Calculated properties

Q: What does MACE-MPA-0 (machine-learned potential) give for Cu3In2Sn3 in R-3m?
A: The Hill-averaged shear modulus G$_H$ is 12.35 GPa, the modulus of elasticity (Hill average) is 34.52 GPa, the c$_{11}$ is 62.63 GPa, the c$_{12}$ is 46.19 GPa, the c$_{13}$ is 53.37 GPa and the c$_{33}$ is 94.77 GPa.

Q: What does PET-MAD-S 1.6 (machine-learned potential) give for monoclinic As$_2$Bi$_2$Nb$_3$Ta in Cm, No. 8?
A: The Hill-averaged shear modulus G$_H$ is 78.29 GPa, the modulus of elasticity (Hill average) is 196.5 GPa, the ν$_{VRH}$ is 0.255, the isotropic aggregate V$_P$ is 4.736 km/s, the S-wave velocity of the polycrystalline material is 2.716 km/s and the θ$_D$ from elastic constants is 330.4 K.

Q: What does MACE-MPA-0 (machine-learned potential) give for monoclinic AlCa$_4$GaIr$_2$Pt$_2$ in C2, No. 5?
A: The Hill-averaged shear modulus G$_H$ is 37.76 GPa, the modulus of elasticity (Hill average) is 98.11 GPa, the ν$_{VRH}$ is 0.299, the isotropic aggregate V$_P$ is 4.034 km/s, the S-wave velocity of the polycrystalline material is 2.160 km/s and the θ$_D$ from elastic constants is 259.7 K.

Task: estimate the SevenNet-0 (machine-learned potential) result for MnAu3Al in P21/m.
Answer: Hill-averaged shear modulus G$_H$ 11.60 GPa, modulus of elasticity (Hill average) 33.75 GPa, ν$_{VRH}$ 0.454, isotropic aggregate V$_P$ 3.225 km/s, S-wave velocity of the polycrystalline material 0.932 km/s and θ$_D$ from elastic constants 123.7 K

Task: estimate the MACE-MPA-0 (machine-learned potential) result for orthorhombic In$_5$NiPd$_8$ in Amm2, No. 38.
Answer: Hill-averaged shear modulus G$_H$ 21.66 GPa, modulus of elasticity (Hill average) 61.00 GPa, ν$_{VRH}$ 0.408, isotropic aggregate V$_P$ 3.672 km/s, S-wave velocity of the polycrystalline material 1.445 km/s and θ$_D$ from elastic constants 189.7 K

Task: estimate the HSE06 result for trigonal Cu$_2$Se$_6$Te in P$\bar{3}$1m, No. 162.
Answer: Hill-averaged shear modulus G$_H$ 17.28 GPa, modulus of elasticity (Hill average) 48.20 GPa, c$_{11}$ 96.11 GPa, c$_{12}$ 61.60 GPa, c$_{13}$ 66.20 GPa and c$_{33}$ 111.1 GPa

Task: estimate the PET-MAD-S 1.6 (machine-learned potential) result for monoclinic Ir$_{10}$NbV in C2/m, No. 12.
Answer: Hill-averaged shear modulus G$_H$ 194.2 GPa, modulus of elasticity (Hill average) 472.1 GPa, ν$_{VRH}$ 0.216, isotropic aggregate V$_P$ 5.187 km/s, S-wave velocity of the polycrystalline material 3.123 km/s and θ$_D$ from elastic constants 423.0 K

Task: estimate the MACE-MPA-0 (machine-learned potential) result for orthorhombic Au$_2$Ba$_4$BiP in Pmmm, No. 47.
Answer: Hill-averaged shear modulus G$_H$ 13.29 GPa, modulus of elasticity (Hill average) 34.09 GPa, c$_{11}$ 43.82 GPa, c$_{12}$ 20.70 GPa, c$_{13}$ 13.65 GPa and c$_{33}$ 51.73 GPa

Q: What does MACE-MPA-0 (machine-learned potential) give for monoclinic Rh$_7$Sn$_3$ in C2/m, No. 12?
A: The Hill-averaged shear modulus G$_H$ is 69.11 GPa, the modulus of elasticity (Hill average) is 184.8 GPa, the ν$_{VRH}$ is 0.337, the isotropic aggregate V$_P$ is 4.989 km/s, the S-wave velocity of the polycrystalline material is 2.473 km/s and the θ$_D$ from elastic constants is 329.2 K.

Q: What does PET-MAD-S 1.6 (machine-learned potential) give for triclinic Cl$_8$KPb$_2$Rb$_2$ in P$\bar{1}$, No. 2?
A: The Hill-averaged shear modulus G$_H$ is 5.69 GPa, the modulus of elasticity (Hill average) is 13.94 GPa, the ν$_{VRH}$ is 0.226, the isotropic aggregate V$_P$ is 2.429 km/s, the S-wave velocity of the polycrystalline material is 1.446 km/s and the θ$_D$ from elastic constants is 136.4 K.

Q: What does MACE-MPA-0 (machine-learned potential) give for rhombohedral CsErO$_2$ in R$\bar{3}$m, No. 166?
A: The Hill-averaged shear modulus G$_H$ is 46.27 GPa, the modulus of elasticity (Hill average) is 116.4 GPa, the c$_{11}$ is 182.0 GPa, the c$_{12}$ is 53.81 GPa, the c$_{13}$ is 31.03 GPa and the c$_{33}$ is 137.5 GPa.

Q: What does MACE-MPA-0 (machine-learned potential) give for hexagonal CaCdOS in P6$_3$mc, No. 186?
A: The Hill-averaged shear modulus G$_H$ is 30.14 GPa, the modulus of elasticity (Hill average) is 78.74 GPa, the c$_{11}$ is 108.3 GPa, the c$_{12}$ is 48.18 GPa, the c$_{13}$ is 44.43 GPa and the c$_{33}$ is 118.7 GPa.